| crystal | symmetry | system | functional | remark | result |
|---|---|---|---|---|---|
| the gas-phase reaction Ir(C5Me5)(CO)2 → Ir(CO)2 + C5Me5 | - | - | ωB97M-V//PBE0-D3(BJ) | not checked against measurements; spin-orbit coupling is treated only roughly | bond dissociation enthalpy (BDE) at 298 K 380.2 kJ mol⁻¹; Gibbs free energy of reaction at 298 K and 1 bar 318 kJ mol⁻¹; Gibbs free energy of reaction at 500 K and 1 bar 277 kJ mol⁻¹; Gibbs free energy of reaction at 700 K and 1 bar 237 kJ mol⁻¹ |
| a-InGaZnO (In:Ga:Zn = 2:1:1) | - | H atom (neighbours Zn at 1.67 Å (which has 3 O), In at 1.96 Å (5 O); nearest O at 2.43 and 2.52 Å) at interstitial H (charge -1; as H on metal; nearest metals Zn at 1.7 Å, In at 2.0 Å, Ga at 2.7 Å, In at 3.2 Å and In at 3.3 Å) | HSE06 on r2SCAN geometries | such values missed their lab check, which had only other elements; a learned potential made the glass; usually not the lowest form at this charge | ²H QCC (C_Q) 0.042 MHz; electric field gradient asymmetry parameter 0.67 |
| low-density non-crystalline InGaZnO₄ (mass density 4.75 g/cm³) | - | O atom (bonded to 3 In and 1 Ga at 1.87 to 2.42 Å), defect-free, quenched sample 1 | r2SCAN with semicore states | such values missed their lab check; a learned potential made the glass | ¹⁷O quadrupole coupling C_Q (eQV_zz/h) 4.96 MHz |
| isolated slab with 8 metal-atom layers built from bulk ferroelectric Pca21 ZrO₂ in the (011) orientation | - | polar axis c, in-plane lattice relaxed, with areas as cut, with 1 × (OH⁻ added on the positive face and H⁺ added on the negative face) per 38 Å² cell | PBEsol on r2SCAN+rVV10 geometries | not checked against measurements; sensitive to the arrangement of H | vacuum level difference between the polar faces (positive minus negative) 0.73 eV |
| a free-standing (110) film of 8 cation layers cut from monoclinic (P21/c) HfO2 | - | in-plane lattice relaxed, with areas as cut, bare | one-shot HSE06 on r2SCAN+rVV10 orbitals and geometries | not checked against measurements; the k-mesh can miss a band edge | electron affinity from the bulk CBM, averaged over both surfaces 1.22 eV |
| cubic beryllium telluride (BeTe) | F4̄3m | (111) extrinsic stacking fault | LDA on r2SCAN geometries | not checked against measurements | fault energy per unit area 11.0 mJ/m² |
| a-InGaZnO (In:Ga:Zn = 2:1:2) | - | Ga atom (bonded to 4 O at 1.81 to 1.91 Å), defect-free, quenched sample 1 | LAK on r2SCAN geometries | such values missed their lab check; a learned potential made the glass | ⁷¹Ga quadrupolar coupling constant C_Q -14.3 MHz |
| bare W(110) surface | - | O atom (bonded to C and Si, and to W of the surface) of intact adsorbed SiMe3(OMe), coverage 0.88 per nm² | r2SCAN+rVV10 | - | O–C bond length 1.44 Å; O–Si bond length 1.72 Å; O(adsorbate)-W(surface) bond distance 2.30 Å; vertical distance above the highest heavy atom of the adsorbate-free surface 2.4 Å |